TaPd5 in Cmmm, +2.4% isotropic strain within the (010) plane
functional: r2SCAN meta-GGA
wavenumber of the lowest-lying optical phonon at the Brillouin zone centre (negative if imaginary): 85.21 cm⁻¹

ZnN6 in P2_1/c, +0.75% uniaxial deformation along [010]
functional: PET-OMAD-S+D3(BJ) (machine-learned potential)
wavenumber of the lowest-lying optical phonon at the Brillouin zone centre (negative if imaginary): 29.88 cm⁻¹

YAgSe2 in P2/m
functional: PET-OMat-S+D3(BJ) (machine-learned potential)
wavenumber of the lowest-lying optical phonon at the Brillouin zone centre (negative if imaginary): 48.09 cm⁻¹
κl,avg (300 K): 0.789 W/m·K
orientation-averaged phonon thermal conductivity at room temperature for isotopically pure material: 0.791 W/m·K

CaInGe in P3m1
functional: DFT (PBEsol)
wavenumber of the lowest-lying optical phonon at the Brillouin zone centre (negative if imaginary): 111.0 cm⁻¹

Zr3TiP2Te4 in Pm, cell parameters taken from Zr3TiP2Se4
functional: rVV10
wavenumber of the lowest-lying optical phonon at the Brillouin zone centre (negative if imaginary): 85.59 cm⁻¹

CdZnSnSe4 in I-4
functional: DFT (PBEsol)
wavenumber of the lowest-lying optical phonon at the Brillouin zone centre (negative if imaginary): 57.00 cm⁻¹

Ta8Ni3C in P422, on the lattice of Ta8Si3C
functional: MACE-MPA-0 (machine-learned potential)
wavenumber of the lowest-lying optical phonon at the Brillouin zone centre (negative if imaginary): -141.9 cm⁻¹

Y2SiMoO8 in I-4, +2.4% (001) biaxial strain, out-of-plane dimension fixed
functional: r2SCAN+D3(BJ)-ATM
wavenumber of the lowest-lying optical phonon at the Brillouin zone centre (negative if imaginary): 102.8 cm⁻¹
mean clamped-ion dielectric constant: 4.265
static refractive index n(0) averaged over directions: 2.065
birefringence Δn (ne − no): -0.087